Compound & Symmetry & Case & Method & Remark & Result \\
\hline
MnAl & P4/mmm, No. 123 & $\mathrm{Pb_{Al}}$, 1 of 16 replaced & PBEsol & - & near-Fermi-level density of states (DOS, window half-width ≈ 0.4 eV) 0.589 states/eV per atom; spin polarization near E$_F$ -40.65 %; total magnetization of the cell 36.59 Bohr magnetons; maximum atom-resolved spin moment 2.336 Bohr magnetons \\
LaYInGa & P4mm, No. 99 & neutral $\mathrm{La_{Y}}$, 32 atoms/cell & r²SCAN+D3(BJ)-ATM+SOC & - & near-Fermi-level density of states (DOS, window half-width ≈ 0.4 eV) 0.558 states/eV per atom \\
HfPt$_8$ & I4/mmm, No. 139 & - & vdW-DF2 & - & near-Fermi-level density of states (DOS, window half-width ≈ 0.2 eV) 0.916 states/eV per atom \\
Mg$_2$CdHgTe$_4$ & Amm2, No. 38 & neutral $\mathrm{Li_{i}}$, 32 atoms/cell & vdW-DF3-opt2 & - & theoretical largest energy gap near the Fermi level 0.749 eV; theoretical gap between the highest occupied and lowest unoccupied levels 0.000 eV \\
IrZn$_2$Ge & - & (0001)-cut slab, ~8 Å thick, indexed on the ordered crystal's axes, outermost Zn replaced by Cu & PBEsol & - & mean NN distance 2.465 Å; vertical distance between the top and bottom atoms 6.119 Å; nearest-neighbour separation between a substitutional atom and the host film 2.442 Å \\
Rb$_2$FeSe$_2$O$_6$ & R-3m, No. 166 & neutral $\mathrm{Fe_{Se}}$, pure-element reservoirs, 44-atom supercell & vdW-DF-cx & doubtful: it includes the strain energy of another functional's geometry & formation enthalpy -1.52 eV \\
lithium aluminum selenide & No. 122 & neutral vacant aluminum site, cell size N$_{atoms}$ = 32 & r2SCAN & - & total magnetization of the cell 1 Bohr magnetons; maximum atom-resolved spin moment 0.418 Bohr magnetons \\
Ti$_2$PdSi$_2$ & P4/mbm, No. 127 & neutral $\mathrm{Si_{Pd}}$, 30 atoms/cell & LDA & - & near-Fermi-level density of states (DOS, window half-width ≈ 0.4 eV) 0.638 states/eV per atom \\
La$_3$Al$_4$GaSnO$_{14}$ & C2, No. 5 & - & HSE06 & - & crystal density 5.272 g/cc; mean NN distance 1.866 Å; a-axis lattice constant 14.21 Å; unit-cell edge length b 8.189 Å; unit-cell parameter c 5.073 Å; β (conventional cell) 90.43 deg \\
Rb$_3$AuSn$_4$ & Pmmn, No. 59 & (100) face, 10.6-Å-thick slab & LDA & doubtful: it includes the strain energy of another functional's geometry & γ$_{surf}$ 0.30 J/m2 \\
Co2BiO6 & P-31m & - & HSE06 & - & near-Fermi-level density of states (DOS, window half-width ≈ 0.2 eV) 0.226 states/eV per atom; spin polarization near E$_F$ -93.24 %; maximum atom-resolved spin moment 0.308 Bohr magnetons \\
MgY$_2$In$_9$ & P4/mmm, No. 123 & neutral $\mathrm{Y_{In}}$ (site 1 of 4), pure-element reservoirs, 24-atom supercell & PET-MAD-S 1.6 (machine-learned potential) & - & formation enthalpy -1.00 eV \\
MgScRhPd & F-43m, No. 216 & (110) face, 11.2-Å-thick slab & BLYP & doubtful: it includes the strain energy of another functional's geometry & γ$_{surf}$ 1.02 J/m2 \\
Cs$_2$GeAs$_2$ & Ibam, No. 72 & $\mathrm{Te_{As}}$, 1 of 12 replaced & LDA & doubtful: it includes the strain energy of another functional's geometry & energy of substitution -0.08 eV \\
HfTa$_4$Ir$_5$ & P4/mmm, No. 123 & (110) face, 6.1-Å-thick slab & HSE06 & - & workfunction 4.54 eV \\
Ba$_6$Pt$_2$Au & P-31m, No. 162 & (10-10) face, 13.7-Å-thick slab & r2SCAN & - & γ$_{surf}$ 0.54 J/m2 \\
La$_3$GaO & C2/m, No. 12 & neutral $\mathrm{V_{O}}$, 30 atoms/cell & HSE06 & - & near-Fermi-level density of states (DOS, window half-width ≈ 0.4 eV) 0.723 states/eV per atom \\
Sc$_2$InAlN$_4$ & P4/mmm, No. 123 & (110) face, 11.1-Å-thick slab & LDA & - & ionization potential 4.29 eV \\
YRh2NiB & P2/m & C substituting for B, 1 in 6 & HSE06 & - & near-Fermi-level density of states (DOS, window half-width ≈ 0.4 eV) 0.216 states/eV per atom \\
Cd3Zn2Te5 & Cm & - & HISS & - & electron band mass 0.11 m₀ \\
AgAl$_3$ & Pmmn, No. 59 & (010) face, 8.0-Å-thick slab & mTASK & - & workfunction 4.17 eV \\
TaNbCN & P3m1 & neutral Ta vacancy (next to 3 C and 3 N), 48-atom cell & HSE12s & - & near-Fermi-level density of states (DOS, window half-width ≈ 0.4 eV) 0.304 states/eV per atom \\
MgZnSSe & Pm & - & r2SCAN & - & maximum phonon frequency at Γ (simulation cell) 358.3 cm-1 \\
ScOI & C2/m, No. 12 & - & r²SCAN+D3(BJ) & - & electron band mass 1.57 m₀ \\
NaTaN2 & I-42d & (110) surface, 3.8 Å film & HISS & doubtful: it includes the strain energy of another functional's geometry & γ$_{surf}$ 2.03 J/m2 \\
MnAgCuAl & F-43m, No. 216 & - & AM05 & - & magnetic moment 0.91 μB per atom \\
Hf$_2$Zr$_2$S$_7$Se & Cm, No. 8 & 2D sheet, layer count 2 & rev-vdW-DF2 & - & ionization potential 6.27 eV \\
ScPt$_5$P & P4/mmm, No. 123 & - & PBEsol & - & near-Fermi-level density of states (DOS, window half-width ≈ 0.4 eV) 0.225 states/eV per atom \\
Rb$_9$BaCu$_2$Sb$_4$ & P1, No. 1 & two widely spaced dopants & r2SCAN & doubtful: the moment doesn't fit the electron count, so bands are partly filled on this k-mesh & total magnetization of the cell 1.75 Bohr magnetons; maximum atom-resolved spin moment 0.040 Bohr magnetons \\
CaInVF$_6$ & P312, No. 149 & neutral $\mathrm{Ca_{i}}$, 27 atoms/cell & PBEsol+U & - & total magnetization of the cell 8 Bohr magnetons; maximum atom-resolved spin moment 2.658 Bohr magnetons \\
Cs$_5$CuSb$_2$ & R-3m, No. 166 & - & optB88-vdW & - & theoretical bandgap 0.93 eV \\
MgPd$_2$Ga & Fm-3m, No. 225 & (110) face, 6.5-Å-thick slab & r2SCAN & - & mean NN distance 2.617 Å; slab thickness d between the centres of the outermost atoms 4.845 Å; smallest interatomic separation 2.543 Å \\